* ZrCl<sub>4</sub> on amorphous SiO<sub>2</sub> with 4.1 OH/nm², molecular adsorption, coverage 0.69 nm⁻²: r2SCAN+rVV10 (remark: distant slab atoms move, so it may depend on the cell's size; one small patch, and a learned potential made the glass; the surface is metastable, as it has a lower form) net atoms-in-molecules (Bader) charge on the adsorbate -0.04 e, ΔE<sub>vac</sub> on adsorption 0.74 eV
* Ru(CH2)Cp(CO)2 adsorbed on Ru(0001): rev-vdW-DF2 (remark: some starts fell apart, so it may be short-lived) net QTAIM charge on the adsorbate -1.16 e, ΔΦ upon adsorption (1 adsorbate per 1.59 nm²) -1.00 eV, top harmonic vibrational frequency of the adsorbed species 3165 1/cm
* MoCp adsorbed on Mo(321): rev-vdW-DF2 net QTAIM charge on the adsorbate -1.06 e, ΔΦ upon adsorption (1 adsorbate per 1.11 nm²) -0.47 eV, top harmonic vibrational frequency of the adsorbed species 3062 1/cm
* H<sub>2</sub> adsorbed on silicon (100)-(2×1) terminated with one F per dimer atom, molecular adsorption, coverage 0.85 nm⁻²: r2SCAN+rVV10 net atoms-in-molecules (Bader) charge on the adsorbate 0.01 e, ΔE<sub>vac</sub> on adsorption -0.03 eV
* SiHMe3 adsorbed on amorphous Si3N4 with 4.3 NH2 and 4.3 NH per nm², molecular adsorption, coverage 0.86 nm⁻²: r2SCAN+rVV10 (remark: one small patch, and a learned potential made the glass; the surface is metastable, as it has a lower form; at best metastable, as a reacted form is lower in r2SCAN+rVV10) net atoms-in-molecules (Bader) charge on the adsorbate -0.02 e, ΔE<sub>vac</sub> on adsorption 0.28 eV
* HfCl<sub>4</sub> adsorbed on amorphous Al<sub>2</sub>O<sub>3</sub> with 7.2 F per nm², molecular adsorption, coverage 0.90 nm⁻²: r2SCAN+rVV10 (remark: one small patch, and a learned potential made the glass; the surface is metastable, as it has a lower form; at best metastable, as a reacted form is lower in r2SCAN+rVV10) net atoms-in-molecules (Bader) charge on the adsorbate -0.03 e, ΔE<sub>vac</sub> on adsorption 0.56 eV
* NH/Al<sub>3</sub>Sc(111) with mixed Al/Sc termination: rev-vdW-DF2 net QTAIM charge on the adsorbate -1.56 e, ΔΦ upon adsorption (1 adsorbate per 1.16 nm²) -0.22 eV, top harmonic vibrational frequency of the adsorbed species 3374 1/cm
* COH adsorbed on Rh(111): rev-vdW-DF2 net QTAIM charge on the adsorbate -0.18 e, ΔΦ upon adsorption (1 adsorbate per 1.01 nm²) -0.33 eV, top harmonic vibrational frequency of the adsorbed species 3544 1/cm